Relaxed structures from a DFT study of these cases:
- solid Cr(C13H15)2 (C13H15 has SMILES CC(C)(C)[c-]1ccc2ccccc21); molecular crystal
- gaseous Cr(C13H15)2 (C13H15 has SMILES CC(C)(C)[c-]1ccc2ccccc21)

They can include metastable forms, forms that only their symmetry keeps from distorting, and reference structures, such as a clean host or a free molecule. Many lattices were held, and may come from another functional.

The crystal (Cr(C13H15)2, net moment 8 μB), relaxed in rev-vdW-DF2 with the lattice free:
{"group": "P2_1/c", "cell": {"a": 9.731, "b": 11.014, "c": 11.06, "beta": 120.08}, "sites": [["C", "4e", 0.0404, 0.0537, 0.8549], ["C", "4e", 0.0828, 0.2229, 0.35], ["C", "4e", 0.1645, 0.1555, 0.9164], ["C", "4e", 0.2284, 0.1609, 0.075], ["C", "4e", 0.2761, 0.6892, 0.0297], ["C", "4e", 0.2948, 0.0425, 0.7896], ["C", "4e", 0.2965, 0.1323, 0.8835], ["C", "4e", 0.3327, 0.7083, 0.6141], ["C", "4e", 0.3612, 0.6375, 0.9701], ["C", "4e", 0.4366, 0.0499, 0.7827], ["C", "4e", 0.4368, 0.207, 0.9244], ["C", "4e", 0.4764, 0.6552, 0.6382], ["C", "4e", 0.4969, 0.1878, 0.508], ["Cr", "2b", 0.5, 0, 0], ["H", "4e", 0.0142, 0.7054, 0.1279], ["H", "4e", 0.0174, 0.5506, 0.7599], ["H", "4e", 0.0308, 0.2251, 0.2357], ["H", "4e", 0.0525, 0.5686, 0.6176], ["H", "4e", 0.0948, 0.5357, 0.3966], ["H", "4e", 0.1323, 0.1876, 0.095], ["H", "4e", 0.1656, 0.6464, 0.011], ["H", "4e", 0.1667, 0.1463, 0.3915], ["H", "4e", 0.2036, 0.5267, 0.2374], ["H", "4e", 0.2693, 0.6704, 0.6638], ["H", "4e", 0.2726, 0.0713, 0.1233], ["H", "4e", 0.316, 0.5552, 0.9067], ["H", "4e", 0.3258, 0.2265, 0.1284], ["H", "4e", 0.4335, 0.1457, 0.5551], ["H", "4e", 0.4674, 0.5093, 0.2209]]}

A free molecule (26 C, 1 Cr and 30 H atoms, net moment 4 μB), relaxed in rev-vdW-DF2:
57
pbc="F F F"
H 4.194 -2.645 1.163
H -4.194 2.645 -1.163
H 3.072 -2.323 3.35
H -3.072 2.323 -3.35
H 2.896 -2.536 -0.961
H -2.896 2.536 0.961
H 0.652 -1.88 3.496
H -0.652 1.88 -3.496
H -4.322 -1.202 2.147
H -3.812 -2.159 0.739
H -3.498 -0.4 0.785
H -3.102 -2.872 3.59
H -1.346 -3.125 3.41
H -2.461 -3.745 2.171
H -1.975 0.548 2.556
H -0.959 -0.497 3.576
H -2.715 -0.419 3.859
H 4.322 1.202 -2.147
H 3.812 2.159 -0.739
H 3.498 0.4 -0.785
H 3.102 2.872 -3.59
H 1.346 3.125 -3.41
H 2.461 3.745 -2.171
H 1.975 -0.548 -2.556
H 0.959 0.497 -3.576
H 2.715 0.419 -3.859
H 0.181 -2.127 -2.046
H -0.181 2.127 2.046
H -2.19 -1.718 -0.871
H 2.19 1.718 0.871
C 3.121 -2.445 1.19
C -3.121 2.445 -1.19
C 2.483 -2.26 2.433
C -2.483 2.26 -2.433
C 2.401 -2.388 0.003
C -2.401 2.388 -0.003
C 1.116 -2.014 2.518
C -1.116 2.014 -2.518
C -3.529 -1.319 1.392
C -2.275 -2.909 2.863
C -1.936 -0.42 3.079
C 3.529 1.319 -1.392
C 2.275 2.909 -2.863
C 1.936 0.42 -3.079
C -2.184 -1.575 2.09
C 2.184 1.575 -2.09
C 0.016 -2.005 -0.977
C -0.016 2.005 0.977
C -1.242 -1.82 -0.346
C 1.242 1.82 0.346
C 1.012 -2.148 0.057
C -1.012 2.148 -0.057
C 0.348 -1.95 1.332
C -0.348 1.95 -1.332
C -1.065 -1.693 1.065
C 1.065 1.693 -1.065
Cr 0 0 0
